Calculated properties

crystal; space group; functional; result
Mg₃VS₄; P4/mmm; HSE; calculated least direct gap 2.95 eV
(112̄3) Pb₃SbTe₂ surface; P3̄m1; r2SCAN+rVV10; work function 4.38 eV
Pt3WO6; R-3; r²SCAN; energy of formation -0.97 eV/atom
Sr₂Mg₂Sb₃; C2/m; perturbation theory (r2SCAN); electronic permittivity, as AMSET was given it 9.7